Computed values

Calculations on the band of the Si-O stretch of OH bonded to Si (one mode per cell) at the reacting site after the step O-H* + Hf(NEtMe)4 → O-Hf(NEtMe)3* + HNEtMe on Si(100)-(2×1) with coadsorbed OH and H (one pair per dimer, all OH along one edge of the dimer row) (simulation cell of 1.2 nm²) with DFT-PBEsol (remark: the product may have lower forms) yield an average bond length for the stretching mode of 1.654 Å.

With rev-vdW-DF2, we obtain for the band of the Hf-O stretch of O bonded to C and Hf (2 modes per cell) at the reacting site after the step O-H* + Hf(OMe)4 → O-Hf(OMe)3* + MeOH on (101) surface of α-cristobalite SiO$_{2}$ with 4.9 Q³ silanols/nm² (simulation cell of 1.6 nm²) (remark: the product may have lower forms) an average bond length for the stretching mode of 1.963 Å.

Calculations on the band of the antisymmetric N-H stretch of weakly hydrogen-bonded NH2 bonded to Si (one mode per cell) at the reacting site after the step N-H* + SiMe3Cl → N-SiMe2Cl* + CH4 on (0001) surface of β-Si$_{3}$N$_{4}$ bearing 6.0 NH$_{2}$ and 6.0 NH per square nanometer (simulation cell of 1.5 nm²) with rev-vdW-DF2 (remark: the product may have lower forms) yield an average bond length for the stretching mode of 1.022 Å.

Calculations on the band of the O-H stretch of hydrogen-bonded OH bonded to two Hf (one mode per cell) at the reacting site before the step O-H* + O-HfCl3* → (O)2HfCl2* + HCl (earlier: HfCl4 binds at O-H and loses Cl as HCl) on hydroxylated m-HfO$_{2}$($\bar{1}$11) surface (OH coverage: 2.3 nm⁻² terminal, 2.3 nm⁻² bridging) (simulation cell of 1.3 nm²) with r2SCAN+rVV10 yield an average bond length for the stretching mode of 1.001 Å, a Cartesian force constant of the bonded pair projected onto the bond axis of 32.8 eV/Å² and a H-bond length d(H···O) of 1.72 Å.